Calculated properties

Compound & Symmetry & Case & Theory & Result \\
\hline
AgCrSe2 & R3m, #160 & - & r2SCAN & density 6.23 g/cm³; energy above competing phases -10 meV/atom; cohesive energy 3.43 eV/atom \\
PdIrO4 & P2/m & - & r2SCAN & largest atomic moment 0.43 μB; magnetisation 0.00 T; size of the spin polarisation at Fermi level 0.00 %; lead of parallel spins over the best other order -33 meV per magnetic atom \\
AgAlCd2Te4 & I-42m, #121 & point defect Cu_Cd & r2SCAN+rVV10, against HSE06's band edges & defect's acceptor level, above the valence-band top 0.44 eV; defect's deepest level, from the nearer band edge 0.44 eV \\
AlSbTeZn & Pmn21, #31 & - & HSE06 & calculated least direct gap 2.22 eV; calculated band gap with spin-orbit coupling 1.96 eV \\
CuLi2Mg2 & R-3m, #166 & (11-20)-oriented surface & r2SCAN & surface energy 0.8 J/m² \\
stannite-type CuInS4Zn2 & - & - & the study of doping limits (r2SCAN, against HSE06's band edges) & n-type doping limit below the conduction-band bottom 0.43 eV; p-type doping limit above the valence-band top 0.43 eV \\
Cs3IO5 & P4/nmm, #129 & - & r2SCAN & volume 22 Å³ per atom \\
GaN3Zr4 & P63/mmc, #194 & (10-13)-oriented surface & r2SCAN & surface energy 2.1 J/m² \\
AlC4Ga8V11 & C2, #5 & spin-unpolarized & r2SCAN & formation energy -0.4 eV per atom \\
Bi4SiTe7 & P-3m1, #164 & - & HSE06 & calculated band gap 1.0 eV \\
quadruple perovskite CaCu3O12Ru4 & - & point defect V_O^{×}, O-rich limit & PBEsol & formation energy 3.1 eV \\
As2CaPt2Zr & P63/mmc, #194 & (10-14)-oriented surface & the study of adsorption in HSE06 (starting from r2SCAN's structures) & adsorption energy of S by HSE06 -1.753 eV \\